First-principles data

We ran PET-MAD-S 1.6 (machine-learned potential) on TaVRe (space group Imma) (+2% [001] uniaxial strain) and found that its energy difference ΔE with respect to the unstrained lattice is 2.852 meV/atom and its uniaxial stress (tension positive) is 3.151 GPa.
We ran PET-OMAD-S (machine-learned potential) on CuPt7 (space group Fm-3m) (+0.5% [110] uniaxial strain) and found that its energy difference ΔE with respect to the unstrained lattice is 0.227 meV/atom and its uniaxial stress (tension positive) is 0.947 GPa.
We ran DFT (r2SCAN) on AlGaN2 (space group P3m1) ((11-20) biaxial strain, ε_∥ = -3%, ε_⊥ = 0) and found that its energy difference ΔE with respect to the unstrained lattice is 31.74 meV/atom and its mean in-plane stress σ_∥ (positive = tensile) is -16.43 GPa.
We ran CHGNet 0.3.0 (machine-learned potential) on NbW2Si6 (space group Fmmm) (+2% uniaxial strain along [001]) and found that its energy difference ΔE with respect to the unstrained lattice is 2.861 meV/atom and its uniaxial stress (tension positive) is 3.186 GPa.
We ran DFT (PBEsol) on SrCaPbTiO6 (space group I-4) ((001) biaxial strain, ε_∥ = -2.25%, ε_⊥ = 0) and found that its energy difference ΔE with respect to the unstrained lattice is 13.81 meV/atom and its mean in-plane stress σ_∥ (positive = tensile) is -8.152 GPa.
We ran DFT (PBEsol) on MgHgSe2 (space group P3m1) (-1.5% [1-100] uniaxial strain) and found that its energy difference ΔE with respect to the unstrained lattice is 0.772 meV/atom and its uniaxial stress (tension positive) is -0.578 GPa.
We ran DFT (PBE) on InGaAsSb (space group R3m) (+1.5% biaxial strain in the (0001) plane, other dimensions held) and found that its energy difference ΔE with respect to the unstrained lattice is 4.475 meV/atom and its mean in-plane stress σ_∥ (positive = tensile) is 1.615 GPa.
When K2BaSi4 (space group Ima2) (+0.8% [010] uniaxial strain) is calculated with CHGNet 0.3.0 (machine-learned potential), the energy difference ΔE with respect to the unstrained lattice is 0.060 meV/atom and the uniaxial stress (tension positive) is 0.077 GPa.